compound	space group	system	method	result
W	Im-3m	Zr on W's site at the 1/2⟨111⟩ edge dislocation, Burgers vector 1/2⟨111⟩, line along ⟨112⟩, glide plane (110), one defect per 7.7 Å of line	DFT (PBEsol)	bulk value of the shortest Zr bond length 2.77 Å; q_Löwdin(Zr), bulk -0.08 e
Ru	P6$_{3}$/mmc	zirconium solute on a ruthenium site at an edge ⟨a⟩ dislocation on the basal plane, b = 1/3⟨11-20⟩, line direction ⟨1-100⟩, slip plane (0001), one defect per 9.3 Å of dislocation line	DFT (PBEsol)	d$_{NN}$(Zr) at the dislocation core 2.56 Å; q_Löwdin(Zr) at the dislocation core 0.15 e; lowest-energy site to core center distance 1.8 Å; ΔV/V (Voronoi) of its most favorable site in the clean core 8.9 %